Computed values

clean Si(100)-p(2×2) with buckled dimers, one impact of a neutral 5 eV Cl atom, arriving at 90° to the surface plane, directed at a point 0.1 Å from the highest silicon atom, line of approach 0.10 Å from top Si and 1.82 Å from Si 1.4 Å down from the top, target at 0 K / r²SCAN molecular dynamics (remark: one trajectory, not a mean) / max. Cl depth relative to the highest host atom (positive below, negative above): -0.19 Å / minimum projectile–Si separation during the impact: 1.60 Å / maximum recoil energy E_r,max of Si slab atoms: 7.66 eV